Computed values

Q: What does HSE06 on r2SCAN geometries give for a Ga atom (neighbours O at 1.80, 1.87 and 1.90 Å; H at 1.64 Å; nearest metal Ga at 2.98 Å; 1.64 Å from the defect) at an O vacancy holding one H (charge 0; as H on metal; the missing O was bonded to 3 Ga; nearest metals Ga at 1.8 Å, Ga at 1.8 Å, Ga at 2.0 Å, Ga at 3.5 Å and Zn at 3.5 Å) in amorphous oxide with a metal composition of In:Ga:Zn = 1:3:2 (remark: a learned potential made the glass; it may ionize in a larger cell; this form is never the stable one in HSE06)?
A: The local s spin magnetization inside the PAW sphere is 0.045 electrons, the p-orbital spin population in the atom's PAW sphere is 0.055 electrons and the local d spin magnetization in the PAW sphere is 0.008 electrons.

Task: estimate the transition-state theory on HSE06-D3(BJ)//r2SCAN+rVV10 result for SnCl4 adsorbed on a-HfO2 with a surface OH coverage of 6.7 per nm² (1.19 nm² cell) (remark: not checked against measurements; one patch of a glass that a learned potential made).
Answer: activation energy for molecular desorption from the Arrhenius equation at 250 °C 2.16 eV, decadic logarithm of the molecular desorption rate constant in s⁻¹ at 150 °C -7.9, decadic logarithm of the molecular desorption rate constant in s⁻¹ at 250 °C -2.9, decadic logarithm of the molecular desorption rate constant in s⁻¹ at 350 °C 0.4 and decadic logarithm of the molecular desorption rate constant in s⁻¹ at 450 °C 2.8

Q: What does rev-vdW-DF2 give for CCHCHCHC* → CHCHCHC* + C* on Ru/Si-terminated RuSi(110) (CsCl structure) (remark: not checked against measurements)?
A: The reaction energy at infinite separation of the adsorbed species is 0.76 eV.

Q: What does DFT-PBEsol give for a rhenium substitutional in Au (gold) in #225 (remark: it's magnetic in only some functionals; its electronic state is unsure)?
A: The on-site magnetic moment of the Re point defect, component along the net moment of the supercell is 0.00 Bohr magnetons.